Computed values

| formula | space group | system | method | remark | result |
|---|---|---|---|---|---|
| SiCl4 adsorbed on a bare amorphous HfO2 slab | - | coverage 0.84 per nm², reacted: split into SiCl2 (on O) and 2 × Cl (on Hf), 2 Si-Cl bonds opened | HSE06-D3//r2SCAN+rVV10 | not checked against measurements; one small patch, and a learned potential made the glass; other products may be lower | reactive adsorption energy from the gas (negative if exothermic) -3.50 eV |
| S-atom loss on electron ionization of gaseous WSCl (products: WCl⁺ + S + 2 e⁻) | - | - | B2GP-PLYP-D3(BJ)//ωB97X-D3(BJ) | not checked against measurements | thermochemical threshold energy at 0 K 13.56 eV |
| product complex for the gas-phase silylation reaction SiH3N(CH3)2 + SiH2Cl2 → SiH3SiHCl2 + HN(CH3)2 | - | singlet spin state | ωB97X-D3(BJ) | - | H-N distance (bond that the reaction forms) 1.02 Å; H-N Mayer bond order (bond that the reaction forms) 0.95 |
| gaseous Al(CH3CH2CH2CH2)(CH3)2 | - | - | PBE0-D3(BJ) | - | shortest Al-C distance (centre to ligand) 1.961 Å; longest Al-C distance (centre to ligand) 1.97 Å; intrinsic atomic orbital charge on the central Al 1.12 e; Bader charge on the central Al 2.30 e |
| Si3Ge (P-4m2) doped with aluminum to 7.5×10²⁰ cm⁻³ (6.25% of the germanium sites) | - | ordered alloy phase, periodic dopants in the neutral charge state, undoped r2SCAN lattice vectors, spin-orbit effects omitted | LAK on r2SCAN geometries | not checked against measurements | number of free holes per dopant 1 |
| otherwise H-covered Si(001)-2×1 | - | reaction CH3* + H* → CH4(g) (recombinative desorption) at neighbouring atoms of two dimers in one row (Ge-CH3 and Ge-H), 2.36 nm² cell | transition-state theory on HSE06-D3(BJ)//r2SCAN+rVV10 with a ωB97M-V cluster correction | r2SCAN+rVV10 missed its lab check on barriers; a state with two lone dangling bonds may have a lower, spin-polarized form | log10 of the rate constant of crossing the barrier in s⁻¹ (from the start of the path, 400 °C) -7.9; log10 of the rate constant of crossing the barrier in s⁻¹ (from the start of the path, 600 °C) -3.0; log10 of the rate constant of crossing the barrier in s⁻¹ (from the start of the path, 800 °C) 0.0; log10 of the rate constant of crossing the barrier in s⁻¹ (from the start of the path, 1000 °C) 2.1 |
| clean Si(111)-2×2 with adatoms | - | band of the bend of SiH bonded to four Si (2 modes per cell) at the reacting site after the step SiH3CH3(g) → SiH2CH3* + H* (at an adatom and the nearest rest atom (bare Si and bare Si)), in-plane cell area of 1.5 nm² | rev-vdW-DF2 | not checked against measurements; the product may have lower forms | infrared intensity (per cell, field normal to the surface) 0.0 km/mol |
| clean Cu(111) | - | N atom (bonded to 2 C and Si) of intact adsorbed SiH3(NiPr2), 1.14 nm⁻² coverage | r2SCAN ΔSCF on r2SCAN+rVV10 geometries | its lab check passed, but had no case like this; at best metastable, as a reacted form is lower | core-level N 1s binding energy (from the Fermi level, calibrated to one measured line) 398.08 eV |
| nitrogen-on-oxygen substitutional defect in In2O3 (amorphous) | - | on the site of a host O formerly bound to In (2.15 Å), In (2.17 Å), In (2.20 Å) and In (2.33 Å) | HSE06 | a learned potential made the glass; not checked against measurements, and a related check on crystals missed; one site in one model | transition level above valence band (+1/-1) 1.37 eV |
| a-InGaZnO4 | - | O atom (bonded to 2 Ga and 1 Zn; 3.35 Å from the defect) at an O vacancy holding one H (charge -1; as H on metal; the missing O was bonded to 1 In, 1 Ga and 2 Zn; nearest metals Ga at 2.0 Å, In at 2.1 Å, Zn at 2.3 Å, Zn at 2.4 Å and In at 3.6 Å) | r2SCAN | such values missed their lab check; a learned potential made the glass; it may ionize in a larger cell; metals trap two of the electrons, and in HSE06 such forms are almost never as stable as charge +1 | quadrupole coupling C_Q of ¹⁷O 4.56 MHz; field-gradient asymmetry η 0.53 |
| decomposition of chemisorbed or physisorbed (CH3)2NNH2 to surface-bound CH3N(CH3)NH and H on Hf/N-terminated HfN(100) | - | - | harmonic transition-state theory on r2SCAN+rVV10//rev-vdW-DF2 | the same calculation in rev-vdW-DF2 missed its lab check on barriers; the program warned about an electronic state; the barrier may be too low, as DFT didn't follow the whole path | log10 of the forward rate constant in s⁻¹ (200 °C) 8.0; log10 of the forward rate constant in s⁻¹ (300 °C) 8.8; log10 of the forward rate constant in s⁻¹ (400 °C) 9.4; log10 of the backward rate constant in s⁻¹ (300 °C, per site at unit coverages) -3.2; log10 of the reaction probability per collision from the gas (300 °C) 0.0 |
| a single Bi adatom on monolayer MoS2 | - | unreacted with the surface | HSE06+D3(BJ)//r2SCAN+rVV10 | the same calculation in r2SCAN+rVV10 missed its lab check | binding energy against the free atom (positive if bound) 0.55 eV |
| CHNH(a) → HCN(a) + H(a) on the Si-terminated (10-12) face of NbSi2 | - | - | optB88-vdW//rev-vdW-DF2 | the same calculation in rev-vdW-DF2 missed its lab check; the surface itself rearranges | activation barrier from the adsorbed reactant 0.96 eV |
| amorphous Si3N4 with surface densities of 4.3 NH2 and 4.3 NH per nm² | - | Mo(CO)6 adsorbed on a full inhibitor layer of trichloro(propyl)silane (bound by Si(nPr)Cl3 + H* → SiC3H7Cl2* + HCl; 2.6 per nm²), less one molecule per cell,, in-plane cell area 1.16 nm², pressure of the gas 10 Pa | transition-state theory on optB88-vdW//r2SCAN+rVV10 | not checked against measurements; one patch of a glass that a learned potential made; the slab has a lower form; with estimated vibrations | log10 of the equilibrium fractional coverage by the intact molecule, ignoring reactions (250 °C) -6.9 |
| amorphous phase of In-Ga-Zn-O with 4:1:1 cation stoichiometry | - | O atom (bonded to 1 In and 3 Zn; 2.74 Å from the defect) at an O vacancy (charge +2; the missing O was bonded to 1 In, 1 Ga and 2 Zn; nearest metals In at 2.3 Å, Zn at 2.4 Å, Zn at 2.5 Å, Ga at 3.1 Å and Zn at 3.2 Å) | r2SCAN | not checked against measurements; a learned potential made the glass; includes a lasting rearrangement of the glass; without the cell's charged background, about 0.2 eV higher per unit of positive charge; with the core hole its sign may differ | initial-state O 1s binding-energy shift (relative to its element's mean in the defect-free film) 0.48 eV; initial-state O 1s binding-energy shift (relative to the same atom without the defect) 0.04 eV |
| H3PO4-facilitated water attack on cluster-modeled SiCN (Si(NH2)3-NHSi(CH3)3) with Si-N bond rupture in an aqueous medium | - | with 3 extra explicit water molecules and 1 M etchant, via an associative route | PBE0-D3(BJ)/SMD//B3LYP-D4 | this method missed its lab check; the vibrations don't confirm a saddle | Gibbs energy of the fifth transition state relative to the separated reactants (H transfer, 25 °C) -17.4 kJ/mol |
| gas-phase dissociative ionization e⁻ + InMe2(NHMe) → InMe2 + NHMe⁺ (rearranged) + 2 e⁻ | - | - | ωB97M-V//ωB97X-D3(BJ) | not checked against measurements | thermochemical threshold energy at 0 K 8.89 eV |
| anatase TiO2 | I4_1/amd | Fe replacing Ti, charge -2, spin 2, about D2d symmetry, nucleus: O with 2 Ti at 1.83 to 1.91 Å and 1 Fe at 2.04 Å, 2.04 Å from the atom with the most spin, mean of 4 alike | HSE06 | - | principal ¹⁷O hyperfine value (smallest in size) -11.6 MHz; principal ¹⁷O hyperfine value (middle in size) -12.0 MHz; principal ¹⁷O hyperfine value (largest in size) -15.3 MHz; core-polarization part of the isotropic ¹⁷O hyperfine coupling 0.93 MHz |
| an extra Ni atom in amorphous Ni60Nb40 | - | relaxed from the largest voids, mean over sites | PBEsol on r2SCAN geometries | not checked against measurements; a learned potential made the glass; other atoms move most in some hops | solution energy at the easiest hop's saddle (against bulk Ni) 1.39 eV |
| Nb_Mo+V_Se defect complex in free-standing 2H-MoSe2 single layer | - | - | r2SCAN+rVV10 | - | most stable charge with Fermi level in mid gap -1 e |
| zinc-blende BP | - | O interstitial | r2SCAN | - | distance from the O atom to its nearest neighbour, B (charge 0) 1.38 Å |
| bilayer of H-WSTe (Te-W-S from the bottom) on WSe2 midway between AbA BaB and AbA CbC stacking | - | anion positions in capital letters, lowest plane first, strained to remove the lattice mismatch | r2SCAN+rVV10 | not checked against measurements | energy relative to AbA BaB stacking 29.28 meV per unit cell; interlayer spacing between the facing atomic planes 3.617 Å; electrostatic potential step (vacuum above minus below) -1378.1 mV |
| MoO2(C2H5)F* dissociation into MoO2F* and C2H5* on Mo(110) | - | - | harmonic transition-state theory on RPBE//rev-vdW-DF2 | - | log10 of the forward rate constant in s⁻¹ (200 °C) 8.4; log10 of the forward rate constant in s⁻¹ (300 °C) 9.1; log10 of the forward rate constant in s⁻¹ (400 °C) 9.6; log10 of the backward rate constant in s⁻¹ (300 °C, per site at unit coverages) 4.8 |
| gaseous GaMe2(NH3) | - | name: amminedimethylgallium | B2GP-PLYP-D3(BJ)//ωB97X-D3(BJ) | not checked against measurements | vertical ionization energy 5.96 eV; adiabatic ionization energy 4.86 eV; vertical electron affinity 0.13 eV; adiabatic electron affinity (the anion is in loosely held pieces) 0.59 eV; anion vertical detachment energy (the anion is in loosely held pieces) 1.44 eV |